Simulation summary

Calculations on interstitial Ta in wurtzite GaN (space group P63mc) (charge +3, atom: Ta with 5 N at 1.97 to 2.72 Å and 1 Ga at 2.42 Å, part of the defect) with DFT (r2SCAN) (remark: metastable, as the same atoms form a lower defect) yield a Ta Bader charge q (ground state) of 2.21 e. Calculations on a Ta atom (in C8H20N2OTa; bonded to 2 N and O, and to 3 O of the surface) of the adsorbed product of the step O-Ta(NtBu)(NEt2)2* + H2O → O-Ta(NtBu)(NEt2)(OH)* + HNEt2 (earlier: Ta(NtBu)(NEt2)3 binds at O-H and loses NEt2 as HNEt2) on amorphous InGaZnO4 with 6.9 OH per nm² (coverage 0.86 per nm²) with r²SCAN on r²SCAN+rVV10 geometries (remark: one small patch, and a learned potential made the glass; the surface is metastable, as it has a lower form; the product may have lower forms) yield a ground-state QTAIM charge of Ta of 2.60 e, a q_Bader(Ta) with the core hole (hole charge included) of 2.42 e and an increase in the adsorbate's Bader electron population with the core hole (an overestimate of the charge transfer) of 0.34. With DFT (r2SCAN), we obtain for vacancy-mediated migration of tantalum in HfB2 (hafnium diboride) (space group P6/mmm, no. 191) (occupying the Hf lattice site, associated with a missing Hf atom) a Bader charge on Ta in the most stable configuration of 1.51 e, a μ(Ta) in the lowest-energy state of 0 μB, a defect-induced volume change upon relaxation, lowest-energy state of -6.2 Å³, a d_min(Ta-B) in the lowest-energy configuration of 2.46 Å and a d_min(Ta-Hf) in the lowest-energy configuration of 3.09 Å. Calculations on a surface Ta atom (bonded to 10 Ta, and to 2 F of the adsorbate; level with the adsorbate-free surface's top heavy atom) beside reacted ClF3 (split into Cl (on Ta) and 3 × F (on Ta)) on clean Ta(110) surface (surface coverage 0.81 nm⁻²) with r²SCAN on r²SCAN+rVV10 geometries (remark: other products may be lower) yield a ground-state QTAIM charge of Ta of 0.39 e and a q_Bader(Ta) with the core hole (hole charge included) of -0.28 e. With r²SCAN on r²SCAN+rVV10 geometries, we obtain for a surface Ta atom (bonded to H and 3 N, and to O of the adsorbate; level with the adsorbate-free surface's top heavy atom) beside reacted acetic acid (split into C2H3O (on Ta), O (on Ta) and H (on Ta)) on bare θ-TaN(0001), ending in Ta (coverage 1.12 per nm²) (remark: the surface is metastable, as it has a lower form; other products may be lower) a ground-state QTAIM charge of Ta of 1.33 e and a q_Bader(Ta) with the core hole (hole charge included) of 0.75 e. With r²SCAN on r²SCAN+rVV10 geometries, we obtain for a Ta atom (in C6H18N3Ta; bonded to 3 N, and to 2 O of the surface) of the adsorbed product of the step O-H* + O-Ta(NMe2)4* → (O)2Ta(NMe2)3* + HNMe2 (earlier: Ta(NMe2)5 binds at O-H and loses NMe2 as HNMe2) on amorphous Ta2O5 with a surface OH density of 4.7 nm⁻² (surface coverage 0.79 nm⁻²) (remark: one small patch, and a learned potential made the glass; the surface is metastable, as it has a lower form; the product may have lower forms) a ground-state QTAIM charge of Ta of 2.60 e, a q_Bader(Ta) with the core hole (hole charge included) of 2.36 e and an increase in the adsorbate's Bader electron population with the core hole (an overestimate of the charge transfer) of 0.29. With DFT (r2SCAN), we obtain for a single interstitial Ta atom in a-Zr41Si11N48 (geometry-optimized from the largest cavities, site average) (remark: a learned potential made the glass) a Bader charge of Ta at its equilibrium site of 1.55 e, an atomic volume of Ta at its relaxed site from Bader analysis of 15.6 Å³, an atomic magnetic moment of Ta at a local energy minimum of 0 μB and a relaxed NN distance around Ta of 2.02 Å. With DFT (r2SCAN), we obtain for (0001) cleavage with Ta replacing Ru atoms at the fracture plane in Ru (elemental ruthenium) (space group P6_3/mmc, no. 194) (3.95 Ta atoms/nm² (1 per 4 primitive in-plane cells), charge-neutral supercell, cleavage plane between atomic layers 2.13 Å apart, Ta in the crystal prior to cleavage) a net Bader charge of tantalum of 1.40 e, a d_min(Ta-Ru) of 2.704 Å and an expansion perpendicular to the sheet of 0.05 Å. Calculations on tantalum on the tungsten site paired with a sulfur monovacancy (Ta_W–V_S) in 2H-tungsten(IV) sulfide (space group P6_3/mmc, no. 194) (2H polytype, at the measured lattice, charge -1, atom: Ta with 5 S at 2.41 to 2.44 Å and 2 W at 3.04 Å, part of the defect) with DFT (r2SCAN) yield a Ta Bader charge q (ground state) of 1.57 e. Calculations on a Ta atom (in a molecule with no bond to the surface; bonded to 5 N) of intact adsorbed Ta(NMe2)5 on bare NiAl (110) substrate (surface coverage 1.08 nm⁻²) with r²SCAN on r²SCAN+rVV10 geometries yield a ground-state QTAIM charge of Ta of 2.55 e.